First-principles data

a-Al2O3 with an OH site density of 7.2 sites/nm², reaction SiMe2(NMe2)2 → SiMe2(NMe2)* + NMe2* (with one of the surface's OH pulled off it and onto the Si in the product's settled form, so that the unit has no bond to the surface; SiMe2(NMe2)2 = bis(dimethylamino)dimethylsilane), 1.11 nm² periodic slab, gas held at 10 Pa / transition-state theory on optB88-vdW//r2SCAN+rVV10 (remark: r2SCAN+rVV10 missed its lab check on sticking probabilities; one patch of a glass that a learned potential made; other bonds change too; the saddle covers only part of the step; the slab has a lower form; with estimated vibrations) / log10(k/s⁻¹) from the adsorbed state at 250 °C -5.2
HfO2 (amorphous, 6.7 surface F per nm²), reaction MoO2Cl2 → MoO2Cl* + Cl*, 1.19 nm² periodic slab, gas held at 10 Pa / transition-state theory on HSE06-D3(BJ)//r2SCAN+rVV10 (remark: r2SCAN+rVV10 missed its lab check on sticking probabilities; includes a rearrangement of the surface; one patch of a glass that a learned potential made; the slab has a lower form; with estimated vibrations) / log10(k/s⁻¹) from the adsorbed state at 250 °C -2.7
amorphous SiO2 with a methylated surface, used as a model of SiOCH, having 2.8 Si-CH3 and 1.4 OH per square nanometer, reaction [C2H3O2]* + Ru(acac)2(CO)2 → [C2H3O2]Ru(acac)2(CO)* + CO (Ru(acac)2(CO)2 = bis(acetylacetonato)dicarbonylruthenium) at a full inhibitor layer of acetic acid (bound by AcOH + OH* → C2H3O2* + H2O; 0.7 per nm²), 1.45 nm² periodic slab, gas held at 10 Pa / transition-state theory on HSE06-D3(BJ)//r2SCAN+rVV10 (remark: not checked against measurements; crowded by its periodic images; one patch of a glass that a learned potential made; the slab may have a lower form; with estimated vibrations) / log10(k/s⁻¹) from the adsorbed state at 250 °C -15.1
bare Cu(110) surface, reaction [C6H6N]* + MoCl5 → Cl* + [C6H6N]MoCl4* at a full inhibitor layer of aniline (bound by aniline → C6H6N* + ½ H2; 3.7 per nm²), 1.08 nm² periodic slab, gas held at 10 Pa / transition-state theory on optB88-vdW//r2SCAN+rVV10 (remark: not checked against measurements; a lower path may exist; an unconfirmed saddle; each molecule is taken to wait as the bound ion; the adsorbed precursor is ionized, so this holds only at about one per cell; with estimated vibrations) / log10(k/s⁻¹) from the adsorbed state at 400 °C 4.5
bare W(110) surface, reaction HfI4 → HfI4* (between the inhibitors) at a full inhibitor layer of bis(dimethylamino)dimethylsilane (bound by SiMe2(NMe2)2 → SiC4H12N* + C2H6N*; 1.3 per nm²), 1.48 nm² periodic slab, gas held at 10 Pa / transition-state theory on rev-vdW-DF2//r2SCAN+rVV10 (remark: not checked against measurements; from a constrained structure, not a true saddle; the inhibitors move aside, over an unknown barrier; the top may be a constrained point on the way into the layer; with estimated vibrations) / log10(k/s⁻¹) from the adsorbed state at 250 °C 0.4
pristine TiN(100), reaction [C4H9S]* + WOCl4 → Cl* + [C4H9S]WOCl3 at a full inhibitor layer of butanethiol (bound by BuSH → C4H9S* + ½ H2; 5.6 per nm²), 1.78 nm² periodic slab, gas held at 10 Pa / transition-state theory on optB88-vdW//r2SCAN+rVV10 (remark: not checked against measurements; from a constrained structure, not a true saddle; the adsorbed precursor is ionized, so this holds only at about one per cell; the reference layer relaxed to a lower form; the top may be a constrained point on the way into the layer; with estimated vibrations) / log10(k/s⁻¹) from the adsorbed state at 400 °C -3.3
Ru(0001), with a quarter layer of O in hcp hollows (2×2), reaction Hf(NMe2)4 → Hf(NMe2)3* + NMe2* (Hf(NMe2)4 = tetrakis(dimethylamido)hafnium), 1.01 nm² cell, gas at 10 Pa / transition-state theory on optB88-vdW//r2SCAN+rVV10 (remark: r2SCAN+rVV10 missed its lab check on sticking probabilities; an approximate top, which may be no true saddle; crowded by its periodic images; the saddle may be that of another motion) / log10(k/s⁻¹) from the adsorbed state at 250 °C 11.0